Computed values

| crystal | symmetry | case | functional | remark | result | measured |
|---|---|---|---|---|---|---|
| tetragonal ThOs2Si2 | I4/mmm, No. 139 | (100) surface plane, d_slab = 6.3 Å | DFT-r2SCAN | - | mean nearest-neighbour distance 2.525 Å; height difference between the highest and lowest nuclei in the film 4.300 Å; min. internuclear distance 2.324 Å | - |
| chalcopyrite copper gallium diselenide | I-42d, No. 122 | (110) surface plane, d_slab = 6.0 Å | DFT (LDA) | doubtful: it includes the strain energy of another functional's geometry | E_surf 0.5 J/m² | - |
| monoclinic GeSiN2O | Cc, No. 9 | - | PBE0@PBE | - | calculated minimum vertical band gap 6.178 eV | - |
| InGaBi2 | P3m1 | - | DFT-PBEsol | without LO-TO splitting | highest phonon wavenumber at q = 0 (without LO–TO splitting) 176 cm⁻¹ | - |
| tetragonal Fe2CoNi | P4/mmm, No. 123 | (110) surface plane, d_slab = 6.1 Å | DFT (LDA) | - | work function Φ 5.3 eV | - |
| SiO2 | Pna21 | (010) surface, 7.1 Å film | PBE+D3 | - | VBM depth below vacuum 8.1 eV | SiO2 (amorphous): ionisation energy = 9.4 eV |
| monoclinic RuPdGe2 | P2_1, No. 4 | - | SevenNet-0 (machine-learned potential) | - | mean atomic volume 15 Å^3/atom | - |
| monoclinic Sb4Se3Te3 | Cm, No. 8 | 2D form, layer count 2 | PBE+D3(BJ) | - | cleavage energy 0.4 J/m² | - |